First-principles data

| formula | system | theory | remark | initial state (IS) energy with the noninteracting neutral passivated defect and HF gas molecule as the reference [eV] | ETS − [E(neutral passivated site) + E(HF, gas)] [eV] | FS energy vs. lone neutral passivated center and HF(g) [eV] | ΔE_rxn (separated reactants → separated products) [eV] |
|---|---|---|---|---|---|---|---|
| SiO2 on strained Si0.75Ge0.25(110), lattice-matched in-plane to Si | Si dangling bond (backed by three Si, a centre of the Pb family) near the interface, 0.9 Å into the Si0.75Ge0.25 from interface 1, total charge 0, reaction: Si-H + HF → Si-F + H2 | RPBE | one path at one site in one model; not checked against measurements | 0.18 | 1.75 | -0.29 | -0.76 |